First-principles data

[PBEsol] Sr2HgB2O6 (R-3m, No. 166) (remark: doubtful): directionally averaged hole effective mass (harmonic mean) = 1.262 m₀